Computed values

With DFT-HSE06, we obtain for rhombohedral MgZrF6 [R-3, No. 148] a formation energy of -3.9 eV/atom.
Calculations on orthorhombic NaIn2I3 [Immm, No. 71] (biaxial ε∥ = -3%, (010) plane) with DFT-r2SCAN yield a static dielectric constant of 19.
With r2SCAN+rVV10, we obtain for orthorhombic B4AlSb3As2 [Imm2, No. 44] (under uniaxial strain of +1.5% in the [001] direction) a density of states within about 0.2 eV of the Fermi level of 0.063 states/eV per atom.
Calculations on MoAlO4 [Cmmm] with DFT-HSE06 yield an elastic Debye temperature of 830.2 K.
Calculations on trigonal Sr3Ag2Mg2P4 [P-3m1, No. 164] (+2% biaxial strain parallel to (10-10), zero out-of-plane strain) with DFT-PBEsol yield a lowest optical phonon at the zone centre (negative if imaginary) of 51.85 cm⁻¹.
Calculations on tetragonal BaAuCdGe2 [I-4m2, No. 119] with BLYP (remark: doubtful: it includes the strain energy of another functional's geometry) yield a formation energy of -0.4 eV/atom.
Calculations on Mg3HgS4 [Cmmm] with SevenNet-l3i5 (machine-learned potential) yield a volume of 19 Å³/atom.
Calculations on Zn3Ag [Cmmm] (on the lattice of Cd3Ag) with DFT (LDA) yield a lowest optical phonon at the zone centre (negative if imaginary) of 16.50 cm⁻¹.